Q: What does r2SCAN+SOC give for a (110)-oriented Ti5Rh4Pt surface (P4/mmm, #123) (thickness t = 4.1 Å)?
A: The work function φ is 4.2 eV.

Task: estimate the DFT-PBEsol result for the (11-20) surface of La5NS4 (R-3m) (6.0 Å film).
Answer: work function φ 2.3 eV

Task: estimate the v2-sregTM result for a (10-10) slab of Ca3IrAl3Si2 (thickness: approx. 12 Å, indexing: ordered cell).
Answer: work function φ 3.0 eV

Task: estimate the DFT (LDA) result for a (001)-oriented Nb2Mo surface (I4/mmm, #139) (thickness t = 4.9 Å).
Answer: work function φ 3.3 eV

Q: What does r2SCAN+SOC give for the (101) surface of Ca3Y (P4/nmm) (11.1 Å film)?
A: The work function φ is 2.8 eV.

Q: What does DFT-PBEsol give for a (10-11)-oriented hexagonal close-packed nickel surface (thickness t = 7.5 Å)?
A: The work function φ is 5.1 eV.
Experiment gives Ni (Fm-3m) a work function of 4.9 eV (photoelectric).

Task: estimate the HISS result for a (110)-oriented Ir5CoAl4 surface (P4/mmm, #123) (thickness t = 4.2 Å).
Answer: work function φ 5.0 eV

Task: estimate the HSE12s result for the (11-20) surface of BaIr (P63/mmc) (10.9 Å film).
Answer: work function φ 2.3 eV

Task: estimate the DFT-HSE06 result for a (110)-oriented Hf3MnIr2 surface (P4/mmm, #123) (thickness t = 4.6 Å).
Answer: work function φ 4.2 eV

Task: estimate the rSCAN result for a (100) slab of gallium antimonide (slab thickness of about 14 Å).
Answer: work function φ 4.4 eV

Task: estimate the DFT (LDA) result for a (11-20)-oriented Mn4AlSnC2 surface (P-6m2, #187) (thickness t = 7.3 Å) (remark: not the ground state).
Answer: work function φ 4.2 eV

Task: estimate the DFT-HSE06 result for a (110)-oriented Sc6As2S surface (C2/m, #12) (thickness t = 10.6 Å).
Answer: work function φ 3.4 eV

Task: estimate the DFT-HSE06 result for a (10-11)-oriented hexagonal ditantalum nitride surface (P-31m, #162) (thickness t = 10.0 Å).
Answer: work function φ 3.5 eV

Task: estimate the DFT-PBEsol result for a (010)-oriented VCoNi2Si5 surface (Imm2, #44) (thickness t = 5.7 Å).
Answer: work function φ 4.8 eV

Task: estimate the MS-PBEl result for a (110)-oriented MgTa4Rh5 surface (P4/mmm, #123) (thickness t = 8.2 Å).
Answer: work function φ 4.4 eV

Task: estimate the rMS-RPBEl result for the (100) surface of BaAu (Pnma) (12.4 Å film).
Answer: work function φ 1.8 eV

Q: What does DFT-r2SCAN give for a (100)-oriented Sc5GeS4 surface (I4/m, #87) (thickness t = 8.2 Å)?
A: The work function φ is 3.0 eV.

Task: estimate the DFT-r2SCAN result for the (010) surface of Sc3PTe (P21/m) (5.8 Å film).
Answer: work function φ 3.3 eV

Task: estimate the HISS result for the (101) surface of Ta4IrCo (P4/mcc) (9.8 Å film).
Answer: work function φ 4.5 eV

Task: estimate the DFT-HSE06 result for a (010)-oriented TaRh6Pt5 surface (Cmmm, #65) (thickness t = 5.8 Å).
Answer: work function φ 5.1 eV

Q: What does DFT-r2SCAN give for a (11-20)-oriented RuCo2PtAl4 surface (R-3m, #166) (thickness t = 8.3 Å)?
A: The work function φ is 4.9 eV.

Q: What does DFT (LDA) give for a (110)-oriented Pt3Zn2 surface (P4/mmm, #123) (thickness t = 4.0 Å)?
A: The work function φ is 5.3 eV.

Q: What does DFT-HSE06 give for a (001)-oriented Zr2Zn3 surface (Cmcm, #63) (thickness t = 4.2 Å)?
A: The work function φ is 3.8 eV.

Task: estimate the SG4 result for a (10-10) slab of SrPt2CuSi2 (film thickness ~11 Å, plane indexed on the ordered lattice, Pd replacing the outermost Pt atoms).
Answer: work function φ 4.3 eV

Task: estimate the r2SCAN+rVV10 result for a (100)-oriented MnNi4Ge surface (C2/m, #12) (thickness t = 15.0 Å).
Answer: work function φ 4.4 eV

Task: estimate the vdW-DF2 result for a (10-10)-oriented ZrNiGa surface (P-62m, #189) (thickness t = 5.9 Å).
Answer: work function φ 4.1 eV

Q: What does DFT-r2SCAN give for the (010) surface of MgNiSi (Pnma) (5.9 Å film)?
A: The work function φ is 4.3 eV.

Q: What does SG4 give for a (101)-oriented Zr4CoGa surface (P4/mcc, #124) (thickness t = 8.3 Å)?
A: The work function φ is 3.5 eV.

Q: What does AM05 give for a (001)-oriented LaZr2Sn surface (Cmcm, #63) (thickness t = 6.6 Å)?
A: The work function φ is 2.7 eV.

Q: What does DFT-PBEsol give for a (100)-oriented HfGeTe surface (P4/nmm, #129) (thickness t = 7.7 Å)?
A: The work function φ is 4.4 eV.

Task: estimate the DFT-r2SCAN result for the (001) surface of K2IrCl2Br4 (C2/m) (17.5 Å film).
Answer: work function φ 6.0 eV

Task: estimate the DFT-r2SCAN result for a (010) slab of Ca2Pt2Cd (thickness ≈ 9 Å, Ni substituted for the outermost Pt).
Answer: work function φ 3.3 eV